Simulation summary

D022 TaAl3 (space group I4/mmm), V substituting for Ta, 1 in 9
functional: r²SCAN+SOC
density of states within about 0.4 eV of the Fermi energy: 0.172 states/eV per atom